tetragonal YScV₂O₈ in I4̄, (001) in-plane biaxial strain of -0.75% by PET-MAD-S 1.6 (machine-learned potential) → average volume per atom 11 Å^3/atom
rhombohedral SrRhF₆ in R3̄, with the lattice vectors of CaRhF₆ by r2SCAN → lowest optical-branch frequency at the BZ center (negative for an imaginary mode) 110.4 cm⁻¹
orthorhombic Mo₂Al in Cmcm by optB86b-vdW → theoretical band gap E_g 0.0 eV
tetragonal Ba₄BiTe₂I in I4/mmm by MS-PBEl → average volume per atom 46 Å^3/atom
tetragonal Cu₂ZnCl₄ in P4̄2m by PBEsol → lowest optical-branch frequency at the BZ center (negative for an imaginary mode) 49.41 cm⁻¹, ⟨ε_∞⟩ 4.157, long-wavelength refractive index n_∞ averaged over polarisation directions 2.039
CuBC4N4 in P-43m, -1.6% biaxial strain in the (001) plane by evGW@r2SCAN → theoretical direct band gap 6.456 eV
A15 Mo₃Sn in Pm3̄n by TM → near-Fermi-level density of states (DOS, window half-width ≈ 0.2 eV) 0.594 states/eV per atom
tetragonal Mn₂InAl in P4/mmm, with the lattice vectors of Mn₂InGa by SCAN+rVV10 → net spin moment 1.7 μB/atom
rhombohedral BeCd₃S₂Se₂ in R3m, (101̄0) in-plane biaxial strain of +0.5% by evGW0@r2SCAN → theoretical direct band gap 1.942 eV
orthorhombic V₂TaNbC₄ in Pmm2 by MACE-MPA-0 (machine-learned potential) → bulk elastic modulus 317 GPa
orthorhombic VGa in Cmmm by r2SCAN → polycrystalline transverse sound velocity 3.187 km/s, Debye temperature from elastic constants 442.7 K
monoclinic Sc₃HfZr₂Ni₆ in C2/m, (001) in-plane biaxial strain of +1% by PET-MAD-S 1.6 (machine-learned potential) → elastic strain energy 2.621 meV/atom, mean in-plane stress σ_∥ (positive = tensile) 1.117 GPa